Calculated properties

AlGaO<sub>3</sub> (R3m, No. 160), at 0.5 GPa by r2SCAN+D3(BJ) (remark: doubtful: it relaxed to a cell whose proportions differ from the given one's by over 8%) => volume 9.7 A^3/atom
CdSc2Se4 (P-42m), on the lattice of CdGa2Se4 by DD-r2SCANH => calculated E<sub>g</sub> (direct) 3.134 eV
O<sub>4</sub>PbSr<sub>3</sub> (Amm2, No. 38), +4.5% biaxial strain in the (100) plane by DFT-r2SCAN (remark: without LO-TO splitting) => highest Γ-point phonon frequency 317 cm-1
Al<sub>7</sub>PSb<sub>6</sub> (I-4m2, No. 119) by SOGGA11 => reciprocal of the direction-averaged inverse hole effective mass 0.202 m_e